thermal ALD of Mo5Si3 on Si-terminated Mo5Si3(110) from MoCl5, then Si2Cl6, then H2 (doses: 10 Pa for 2 s then 100 Pa for 10 s then 100 Pa for 10 s, with 5 s purges) was studied in a mean-field microkinetic model on optB88-vdW//rev-vdW-DF2 (worse than guessing on published processes) (remark: this model missed its lab check; saturation is unsure, as dense layers rebuild the surface; no growth of Mo5Si3; that may be false, as this functional puts deposition too far uphill), where its net Mo gain per ALD cycle at a substrate temperature of 300 °C equals 0.00 atoms/nm², its net Si gain per ALD cycle at a substrate temperature of 300 °C equals 0.00 atoms/nm², its net Mo gain per ALD cycle at a substrate temperature of 400 °C equals 0.00 atoms/nm² and its net Si gain per ALD cycle at a substrate temperature of 400 °C equals 0.00 atoms/nm². the reaction SiHCl3* → SiCl3* + H* on Si-terminated NiSi2(111) precovered with 7.8 CO per nm² (1.15 nm² surface supercell) was studied in harmonic transition-state theory on optB88-vdW//rev-vdW-DF2 (remark: the same calculation in rev-vdW-DF2 missed its lab check on clean surfaces' barriers; the surface itself rearranges; the layer rearranges into a lower form than its reference; the layer has a lower arrangement that the search missed; counts from the reactant's rearranged layer; the top may be too high, as its layer is in a higher form than the reactant's; the layer is metastable; only an estimate, as no saddle converged; may be too fast, as any rise to the separated fragments isn't counted), where its 200 °C forward rate constant, log10(k/s⁻¹) equals -10.8, its 300 °C forward rate constant, log10(k/s⁻¹) equals -6.9 and its 400 °C forward rate constant, log10(k/s⁻¹) equals -4.1. Within collision-limit rate theory on PBE0-D3(BJ)//ωB97X-D3(BJ), the vapor-phase ligand metathesis of AlF3 with SnCl4 giving AlClF2 and SnCl3F (remark: not checked against measurements; no saddle was found, and the real rate may be far lower) is found to have a log10 k∞ at 100 °C (upper limit, k∞ in cm³ molecule⁻¹ s⁻¹) of -16.0, a log10 k∞ at 200 °C (upper limit, k∞ in cm³ molecule⁻¹ s⁻¹) of -14.3, a log10 k∞ at 300 °C (upper limit, k∞ in cm³ molecule⁻¹ s⁻¹) of -13.2 and a log10 k∞ at 400 °C (upper limit, k∞ in cm³ molecule⁻¹ s⁻¹) of -12.4. Within rev-vdW-DF2//r2SCAN+rVV10, the reaction GeCl3* + H* → GeCl2* + HCl(g) (elimination from an adsorbed fragment; the group's Cl leaves with the other site's H) at neighbouring atoms of two dimers in one row (Ge-GeCl3 and Ge-H) on otherwise H-saturated Ge(001)(2×1) (surface cell area 2.56 nm²) (remark: not checked against measurements) is found to have a reaction energy to separated products at the most favourable site found of 1.13 eV.